tetragonal TiNb2CN2 [I4mm, #107], neutral Ti vacancy, 30-atom cell, μi = μi(pure element) by PET-MAD-S 1.6 (machine-learned potential) → defect formation energy 3.18 eV
triclinic Na2CO3 [P-1, #2], neutral O vacancy (site 1 of 2), 36-atom cell, μi = μi(pure element) by r2SCAN+D3(BJ) (remark: doubtful: it includes the strain energy of another functional's geometry) → defect formation energy 4.93 eV
monoclinic BiSbTe3 [C2/m, #12], neutral Bi vacancy, 30-atom cell, μi = μi(pure element) by PBEsol+D3(BJ) (remark: doubtful: it includes the strain energy of another functional's geometry) → defect formation energy 2.63 eV
tetragonal Sc3InN4 [I4/mmm, #139], neutral In vacancy, 32-atom cell, μi = μi(pure element) by PBEsol → defect formation energy 4.65 eV
trigonal Ga2AlAs3 [P3m1, #156], neutral As vacancy (next to 1 Al and 3 Ga), 24-atom cell, μi = μi(pure element) by PBE → defect formation energy 2.98 eV
orthorhombic Mg5ZnO6 [Cmmm, #65], neutral Mg vacancy (site 1 of 3), 24-atom cell, μi = μi(pure element) by SevenNet-l3i5 (machine-learned potential) → defect formation energy 7.40 eV
monoclinic W4Se5S3 [Cm, #8], neutral S vacancy (site 1 of 3), 24-atom cell, μi = μi(pure element) by PBE+D3(BJ) → defect formation energy 3.64 eV
monoclinic Ga3AlAs4 [Cm, #8], neutral Ga-on-Al antisite defect, 32-atom cell, μi = μi(pure element) by PBE+D3(BJ) (remark: doubtful: it includes the strain energy of another functional's geometry) → defect formation energy 0.25 eV
InGaSb2 [P3m1], neutral H interstitial, 36-atom cell, from the pure elements by PBEsol (remark: doubtful) → defect formation energy 1.01 eV
trigonal CdZnSeTe [P3m1, #156], neutral Te vacancy, 36-atom cell, μi = μi(pure element) by LDA (remark: doubtful: it includes the strain energy of another functional's geometry) → defect formation energy 3.15 eV
rock-salt ScN [Fm-3m], neutral N vacancy, 32-atom cell, Sc-rich by PET-OMat-S (machine-learned potential) → defect formation energy -0.48 eV
rock-salt TaC [Fm-3m], neutral C interstitial, 32-atom cell, C-rich by PBE → defect formation energy 5.43 eV